{"compound": "Fm-3m hafnium oxide (110) on a F-43m indium arsenide (110) substrate, lattice match 2", "method": "r2SCAN+rVV10", "work of separation per unit area [J/m^2]": 0.788, "shortest film–substrate distance [Å]": 2.06, "interface dipole potential [eV]": -1.61}
{"compound": "Pnma strontium stannate (010) on a Fm-3m calcium sulfide (100) substrate", "method": "r2SCAN+rVV10", "work of separation per unit area [J/m^2]": 2.04, "shortest film–substrate distance [Å]": 2.40, "interface dipole potential [eV]": -0.132}
{"compound": "Fm-3m NdTe(100) on P63/mmc WS2(0001)", "method": "r2SCAN+rVV10", "remark": "this method failed a lab check: work of separation", "work of separation per unit area [J/m^2]": 0.471}
{"compound": "platinum(001)–β-gallia-structured alumina(100) interface", "method": "r2SCAN+rVV10", "remark": "this method failed a lab check: a work of adhesion's change between two substrates", "interface separation energy [J/m^2]": 0.750, "W_ad (capped at 2γ_metal) [J/m^2]": 0.746, "contact angle θ [deg]": 135, "experiment": "Pt on Al2O3: work of adhesion 1.817 J/m² (solid metal, grain boundary groove)"}
{"compound": "P-3m1 Sb2Te(0001) on P6/mmm TaB2(0001), fit 3", "method": "r2SCAN+rVV10", "work of separation per unit area [J/m^2]": 2.15, "shortest film–substrate distance [Å]": 2.67, "contact potential difference Φ(Sb2Te) − Φ(TaB2) [eV]": -0.858}
{"compound": "P42/mnm ruthenium dioxide (100) on a Fm-3m titanium nitride (100) substrate", "method": "r2SCAN+rVV10", "work of separation per unit area [J/m^2]": 2.51, "shortest film–substrate distance [Å]": 1.80, "contact potential difference Φ(RuO2) − Φ(TiN) [eV]": 3.06}
{"compound": "I-42d zinc cyanamide (100) on a R-3m RbSmO2(10-11) substrate", "method": "r2SCAN+rVV10", "work of separation per unit area [J/m^2]": 0.988, "shortest film–substrate distance [Å]": 1.90, "interface dipole potential [eV]": 2.61}
{"compound": "Pm-3m MgAu(110) on a Fm-3m calcium oxide (100) substrate", "method": "r2SCAN+rVV10", "remark": "this method failed a lab check: work of separation", "work of separation per unit area [J/m^2]": 0.722}
{"compound": "Cmcm SrSn(010) on a P42/mnm molybdenum dioxide (100) substrate", "method": "r2SCAN+rVV10", "work of separation per unit area [J/m^2]": 1.56, "shortest film–substrate distance [Å]": 2.32, "contact potential difference Φ(SrSn) − Φ(MoO2) [eV]": -3.98}
{"compound": "P21/c BaO2H2(001) on a P63mc lead iodide (0001) [4H polytype] substrate, lattice match 2", "method": "r2SCAN+rVV10", "work of separation per unit area [J/m^2]": 0.202, "shortest film–substrate distance [Å]": 3.25, "interface dipole potential [eV]": -0.220}
{"compound": "rhodium(111)–molybdenum mononitride (0001) interface", "method": "r2SCAN+rVV10", "interface separation energy [J/m^2]": 3.61, "W_ad (capped at 2γ_metal) [J/m^2]": 3.61, "contact angle θ [deg]": 69.3, "separation between the metal and substrate slabs [Å]": 1.42}
{"compound": "Pmc21 InGaN2(010) [wurtzite (10-10)] on a Cm AlGa3N4(010) [wurtzite (11-20)] substrate", "method": "r2SCAN+rVV10", "work of separation per unit area [J/m^2]": 1.99, "shortest film–substrate distance [Å]": 1.54, "interface dipole potential [eV]": 0.145}
{"compound": "Cmcm dysprosium chloride (001) on a Fd-3m germanium(100) substrate", "method": "r2SCAN+rVV10", "work of separation per unit area [J/m^2]": 0.349, "shortest film–substrate distance [Å]": 2.51, "interface dipole potential [eV]": 0.400}
{"compound": "Fm-3m silver(111) on a P63/mmc InGaO3(0001) substrate", "method": "r2SCAN+rVV10", "remark": "this method failed a lab check: work of separation", "work of separation per unit area [J/m^2]": 0.734}
{"compound": "Fm-3m gold(110) on a P-62m SrP(10-10) substrate", "method": "r2SCAN+rVV10", "remark": "this method failed a lab check: work of separation", "work of separation per unit area [J/m^2]": 2.08}
{"compound": "P6/mmm NbAu2(10-11) on a Pm-3m cobalt aluminide (110) substrate", "method": "r2SCAN+rVV10", "work of separation per unit area [J/m^2]": 3.55, "shortest film–substrate distance [Å]": 2.52, "contact potential difference Φ(NbAu2) − Φ(CoAl) [eV]": -0.200}